crystal & space group & case & functional & remark & result & expt. \\
\hline
aqueous-phase scission of the silicon–oxygen bond in Si(OSiH$_3$)$_3$-OH (a molecular model for SiO$_2$) by the F⁻ ion & - & 3 extra explicit H2O, [etchant] = 1 M, associative pathway & B3LYP-D4/C-PCM & this method missed its lab check & Gibbs energy rise at 25 °C (between the two points that set ωB97M-V's barrier) 97.8 kJ/mol & - \\
monoclinic ZrO$_2$ & - & substitutional Sb on the Zr site, charge 0, spin 1/2, about C1 symmetry, nucleus: O with 1 Sb at 2.01 Å and 2 Zr at 2.07 to 2.17 Å, 2.01 Å from the atom with the most spin & DFT-HSE06 & this charge is never the stable one & net p spin on the atom (in its PAW sphere) 0.061 electrons & - \\
pristine NiSi(010) in the Pnma setting with b as the smallest lattice parameter & - & surface Ni atom (bonded to 5 Si, and to 2 C of the adsorbate; 0.2 Å above the adsorbate-free surface's top heavy atom) beside reacted MgCp2 (split into C5H5Mg (on Ni) and C5H5 (on Ni and Si)), coverage 0.89 × 10¹⁴ cm⁻² & RPBE ΔSCF on r2SCAN+rVV10 geometries & its lab check passed, but had no case like this; the thin slab distorts; the surface is metastable, as it has a lower form; other products may be lower & core-level Ni 2p3/2 binding-energy shift (relative to the substrate's own line) -0.88 eV & - \\
bare Ru(0001) & - & tetrakis(ethylmethylamido)hafnium adsorbed on a full inhibitor layer of acetylacetone (enol) (bound by Hacac → C5H7O2* + ½ H2; 2.5 per nm²), less one molecule per cell,, 1.57 nm² cell & transition-state theory on r2SCAN+rVV10 & not checked against measurements; with estimated vibrations & Arrhenius activation energy of molecular desorption (250 °C) 1.28 eV; log10 of the prefactor of molecular desorption in s⁻¹ (250 °C) 20.4; log10 of the rate constant of molecular desorption in s⁻¹ (150 °C) 5.2; log10 of the rate constant of molecular desorption in s⁻¹ (250 °C) 8.1; log10 of the rate constant of molecular desorption in s⁻¹ (350 °C) 10.1 & - \\
Ti5Si3 & P63/mcm & - & PBEsol on rescaled r2SCAN geometries & - & formation energy -0.8 eV/atom & formation enthalpy = -579.8 kJ/mol (298 K) \\
a vacancy of Ta in amorphous Ta4N & - & mean over sites & PBEsol on r2SCAN geometries & not checked against measurements; a learned potential made the glass; sites were chosen for an easy hop of the host's atom & barrier for a neighbouring Ta atom to hop in 0.74 eV & - \\
amorphous Si3N4 with 4.3 NH2 and 4.3 NH per nm² & - & tricarbonyl(cycloheptatriene)molybdenum adsorbed on a full inhibitor layer of acetic acid (bound by AcOH + NH2* → C2H3O2* + NH3; 4.3 per nm²), 1.16 nm² cell & transition-state theory on ωB97M-V//r2SCAN+rVV10 & not checked against measurements; one patch of a glass that a learned potential made; the slab has a lower form; with estimated vibrations & Arrhenius activation energy of molecular desorption (250 °C) 0.85 eV; log10 of the rate constant of molecular desorption in s⁻¹ (150 °C) 7.8; log10 of the rate constant of molecular desorption in s⁻¹ (250 °C) 9.8; log10 of the rate constant of molecular desorption in s⁻¹ (350 °C) 11.1 & - \\
isolated neutral Si–P atom pair & - & lowest-lying state found, measured from the free-atom dissociation limit & scalar-relativistic MP2 & not checked against measurements & interaction energy (0.9 Å apart) 83.41 eV; interaction energy (1 Å apart) 56.56 eV; interaction energy (1.1 Å apart) 37.97 eV; interaction energy (1.2 Å apart) 24.41 eV; interaction energy (1.3 Å apart) 14.54 eV; interaction energy (1.4 Å apart) 7.591 eV & - \\
the reaction NH* → H* + N* on Mo/N-terminated β-Mo2N(001) & - & - & optB88-vdW//rev-vdW-DF2 & not checked against measurements & reaction energy (each species adsorbed separately) -0.01 eV & - \\
the gas-phase dissociative ionization e⁻ + butyrolactone → C4H5O2 (SMILES O=C1[CH]CCO1) + H⁺ + 2 e⁻ & - & parent molecule: γ-butyrolactone & r2SCAN-D4//ωB97X-D3(BJ) & - & thermochemical threshold energy at 0 K 17.36 eV & - \\
the reaction MoO(OH)Cl2* + H* → MoOCl2* + H2O* on Mo(321) & - & - & r2SCAN+rVV10//rev-vdW-DF2 & the same calculation in rev-vdW-DF2 missed its lab check; only an estimate, as no saddle converged; further bonds break past the saddle & activation barrier from the separately adsorbed reactants 1.99 eV & - \\
butanal adsorbed on amorphous SiO2 with 2.1 OSiMe3 and 2.1 OH per nm² & - & associative (non-dissociative) adsorption at 0.69 nm⁻² & RPBE-D3//r2SCAN+rVV10 & not checked against measurements; one small patch, and a learned potential made the glass; the surface is metastable, as it has a lower form; at best metastable, as a reacted form is lower in r2SCAN+rVV10 & adsorption energy (negative if bound) -0.61 eV & - \\